Computed values

crystal	symmetry	functional	calculated E_gap [eV]
triclinic Lu₄Hf₃O₁₂	P1̄	DFT-HSE06	6.20